Rh₃Sn₇ (space group #229), neutral V_Sn center (7-fold site), 40-atom cell, Sn-rich by r2SCAN+SOC (remark: doubtful: it includes the strain energy of another functional's geometry) -> ΔEf 0.3 eV
Ru7IrSi8 (space group Fmmm), neutral Si vacancy (next to 2 Ir and 6 Ru), 32-atom cell, from the pure elements by r2SCAN+SOC (remark: doubtful: it includes the strain energy of another functional's geometry) -> ΔEf -0.5 eV
ordered In₀.₈₇₅Ga₀.₁₂₅P₀.₈₇₅Sb₀.₁₂₅ (space group #8), neutral Sb_P center (site 5 of 7), 32-atom cell, from the pure elements by SevenNet-l3i5 (machine-learned potential) -> ΔEf 0.5 eV
Ti₃CoAl₈ (space group #10), neutral V_Al center (site 4 of 5), 24-atom cell, from the pure elements by MACE-MPA-0 (machine-learned potential) -> ΔEf 2.1 eV
Tl₅Te₂Br (space group #140), neutral V_Br center, 32-atom cell, from the pure elements by SCAN+rVV10 (remark: doubtful: it includes the strain energy of another functional's geometry) -> ΔEf 3.0 eV
Ca₃Pt₂Ga₉ (space group #12), neutral V_Ca center (12-fold site), 28-atom cell, from the pure elements by PET-MAD-S 1.6 (machine-learned potential) -> ΔEf 2.2 eV
Cd₂HgSeTe₂ (space group #156), neutral Hᵢ center, 36-atom cell, from the pure elements by MACE-MPA-0 (machine-learned potential) -> ΔEf 1.0 eV
ordered In₀.₄Ga₀.₄Al₀.₂As (space group #119), neutral V_Ga center, 30-atom cell, from the pure elements by r²SCAN -> ΔEf 3.9 eV
Cd₆STe₅ (space group #21), neutral S_Te center (site 1 of 3), 24-atom cell, from the pure elements by HSE (remark: doubtful: it includes the strain energy of another functional's geometry) -> ΔEf -0.1 eV
ScRhCuSi2 (space group I-4m2), neutral Cu-on-Rh antisite, 25-atom cell, from the pure elements by DFT-LDA (remark: doubtful: it includes the strain energy of another functional's geometry) -> ΔEf 1.0 eV
ordered Ga₀.₅Al₀.₅P₀.₁₂₅As₀.₈₇₅ (space group #146), neutral V_Ga center (site 1 of 2), 32-atom cell, from the pure elements by SG4 (remark: doubtful: it includes the strain energy of another functional's geometry) -> ΔEf 2.8 eV
Ti₈N₄O (space group #115), neutral Nᵢ center, 26-atom cell, from the pure elements by GGA-PBEsol -> ΔEf -3.8 eV
Nb4CoAs (space group P4/mcc), neutral Co-on-Nb antisite, 24-atom cell, from the pure elements by HSE (remark: doubtful: it includes the strain energy of another functional's geometry) -> ΔEf 2.7 eV
Sr₃SbBr₃ (space group #221), neutral Sb_Br center, 28-atom cell, from the pure elements by GGA-PBEsol -> ΔEf 4.4 eV
Li₂RaGeSe₄ (space group #121), neutral V_Se center, 32-atom cell, from the pure elements by PET-MAD-S 1.6 (machine-learned potential) -> ΔEf 2.1 eV
Mo5RuIrAl (space group Pmm2), neutral Ir-on-Ru antisite, 32-atom cell, from the pure elements by r²SCAN -> ΔEf -0.1 eV
Ba₂AuO₂Cl (space group #166), neutral V_O center, 42-atom cell, from the pure elements by GGA-PBEsol -> ΔEf 3.7 eV
ordered AlP₀.₂₅As₀.₇₅ (space group #6), neutral V_Al center (site 3 of 4), 32-atom cell, from the pure elements by rVV10 (remark: doubtful: it includes the strain energy of another functional's geometry) -> ΔEf 4.1 eV
YPt₂Zn (space group #123), neutral V_Pt center, 32-atom cell, from the pure elements by r2SCAN+SOC -> ΔEf 1.7 eV
SrGa₄O₇ (space group #31), neutral V_O center (site 4 of 4), 48-atom cell, from the pure elements by DFT-LDA (remark: doubtful: it includes the strain energy of another functional's geometry) -> ΔEf 4.8 eV
Mg₃Al₂GeO₈ (space group #8), neutral V_O center (site 3 of 8), 28-atom cell, from the pure elements by HSE (remark: doubtful: it includes the strain energy of another functional's geometry) -> ΔEf 3.7 eV
SrMg₂PtGe (space group #107), neutral V_Sr center, 25-atom cell, from the pure elements by r²SCAN -> ΔEf 3.5 eV
ordered TaWS₁.₅Se₂.₅ (space group #6), neutral V_Ta center (site 1 of 2), 24-atom cell, from the pure elements by TM (remark: doubtful: it includes the strain energy of another functional's geometry) -> ΔEf 4.5 eV
CaMgGe (space group #157), neutral V_Ge center (next to 3 Ca and 6 Mg), 27-atom cell, from the pure elements by r2SCAN+rVV10 -> ΔEf 3.0 eV
InGeGaTe3 (space group P3m1), neutral Te interstitial, 24-atom cell, from the pure elements by HSE (remark: doubtful: it includes the strain energy of another functional's geometry) -> ΔEf 3.2 eV
Rh2CoAl3 (space group P4/mmm), neutral Rh-on-Co antisite, 24-atom cell, from the pure elements by DFT-LDA -> ΔEf -0.8 eV
Nb₂CrMn (space group #123), neutral Cr_Nb center, 32-atom cell, from the pure elements by r²SCAN -> ΔEf 1.0 eV
Ca₂ScPd₃As₄ (space group #115), neutral V_Pd center (8-fold site), 40-atom cell, from the pure elements by r²SCAN -> ΔEf 1.4 eV
NbRu₂Fe (space group #225), neutral Nb_Ru center, 32-atom cell, from the pure elements by DFT-LDA (remark: doubtful: it includes the strain energy of another functional's geometry) -> ΔEf 0.2 eV
Y₆RhIn₂ (space group #189), neutral Y_In center, 27-atom cell, from the pure elements by r²SCAN -> ΔEf 1.6 eV
ScHf₂TaC₄ (space group #10), neutral Sc_Ta center, 32-atom cell, from the pure elements by r²SCAN -> ΔEf 1.3 eV
YbSi₃ (space group #139), neutral Hᵢ center, 64-atom cell, Yb-rich by SG4 (remark: doubtful: it includes the strain energy of another functional's geometry) -> ΔEf 0.8 eV